Calculated properties

## Al<sub>4</sub>PAsSb<sub>2</sub> (space group R3m), +3.6% shear, axes [1-100] and [11-20]
DFT (PBEsol) results
lowest zone-centre optic mode frequency (negative when imaginary): 40.60 cm-1

## PbCd3Se2Te2 (space group Cm), on the lattice of PbGe3Se2Te2
r2SCAN meta-GGA results
lowest zone-centre optic mode frequency (negative when imaginary): -30.15 cm-1

## Cu<sub>2</sub>ZnPbSe<sub>4</sub> (space group I-4), at a pressure of 4 GPa
r2SCAN meta-GGA results
lowest zone-centre optic mode frequency (negative when imaginary): 51.79 cm-1

## InB<sub>4</sub>NAs<sub>4</sub> (space group R3m), (10-10) biaxial strain, ε = -1.2%
MACE-MPA-0 (machine-learned potential) results
lowest zone-centre optic mode frequency (negative when imaginary): 41.36 cm-1

## ordered Ta<sub>0.5</sub>Nb<sub>1.5</sub>Ni (space group Amm2), (100) biaxial strain, ε = -1.6%
PET-MAD-S 1.6 (machine-learned potential) results
lowest zone-centre optic mode frequency (negative when imaginary): 104.5 cm-1

## LaRuGe<sub>2</sub> (space group R-3m)
PET-OMat-S (machine-learned potential) results
lowest zone-centre optic mode frequency (negative when imaginary): 117.2 cm-1

## SiS2 (space group Pna21), -0.75% biaxial strain in the (001) plane
HISS results
lowest zone-centre optic mode frequency (negative when imaginary): 96.28 cm-1

## ordered ZnS<sub>0.5</sub>Se<sub>0.5</sub> (space group P-4m2), at a pressure of 3 GPa
MACE-MPA-0 (machine-learned potential) results
lowest zone-centre optic mode frequency (negative when imaginary): 57.76 cm-1

## Fr<sub>2</sub>NaAlF<sub>6</sub> (space group Fm-3m)
HSE06 hybrid DFT results
lowest zone-centre optic mode frequency (negative when imaginary): 63.37 cm-1

## NaTlS5 (space group Cm)
DFT (PBEsol) results
lowest zone-centre optic mode frequency (negative when imaginary): 44.39 cm-1
relative permittivity ε<sub>r</sub> (electronic contribution, averaged over directions): 6.698
static refractive index n(0) averaged over directions: 2.588

## ordered HgS<sub>0.8</sub>Se<sub>0.2</sub> (space group R3m)
Stillinger-Weber (force field) results
lowest zone-centre optic mode frequency (negative when imaginary): 29.59 cm-1

## ScRhPt2 (space group P4/mmm)
optB88-vdW results
lowest zone-centre optic mode frequency (negative when imaginary): 112.6 cm-1